DFT results

At the HSE06 level, a Si dangling bond (backed by two Si and one O) with added NH2 near the interface of SiO2 on Si0.75Ge0.25(001) strained to Si (at a depth of 0.8 Å in the Si0.75Ge0.25 from interface 2) (remark: one site in one model; its depth differs with its charge) shows a net spin magnetic moment in charge state 0 of 0.00 μB.
At the HSE06 level, a Si dangling bond (backed by two C and one N) with added Br near the interface of nitrided SiO2 on 4H-SiC(11-20) (0.7 Å into the 4H-SiC from interface 2) (remark: one site in one model) shows a net spin magnetic moment in charge state 0 of 0.00 μB, a length of the shortest bond formed by the Br atom, with Si, charge state 0 of 2.162 Å and an IAO partial charge on Br (charge state 0) of -0.15 e.